According to r²SCAN, Hf incorporated on the Al sublattice adjacent to a missing Al atom (HfAl–VAl) in θ-Al2O3 (space group C2/m) (in its lowest form at each charge) (remark: the supercell may bias an open shell's anisotropy; not checked against measurements) has a strain derivative of the defect formation energy, dE_f/dε, for biaxial tension in the (001) plane, q = -1, EF at the VBM of 8 meV/% and a strain sensitivity of the charged-state formation energy at the VBM, q = -1, uniaxial tensile stress along [100], signed per unit tensile strain of -84 meV/%.